Calculated properties

Q: What does r²SCAN+rVV10 give for Zn2MoO4F2 in C2?
A: The maximum electromechanical coupling coefficient k_t² is 5.7 %, the maximum longitudinal piezoelectric strain coefficient is 8.3 pC/N, the maximum longitudinal piezoelectric stress coefficient is 1.35 C m⁻², the highest longitudinal piezoelectric g constant is 56.9 mV m/N, the hydrostatic piezoelectric coefficient dh is 4.2 pC/N and the largest shear piezoelectric strain constant is 17.9 pC/N.

Q: What does r2SCAN give for Sm4O4Se3 in Amm2?
A: The maximum electromechanical coupling coefficient k_t² is 4.1 %, the maximum longitudinal piezoelectric stress coefficient is 1.11 C m⁻², the largest thin-film transverse piezoelectric coefficient e31,f is 2.78 C m⁻², the max. harvester FoM e31,f²/ε is 20.5 GPa, the hydrostatic piezoelectric coefficient dh is 0.5 pC/N and the lowest principal piezoelectric d coefficient (E ∥ polar axis) is -0.7 pC/N.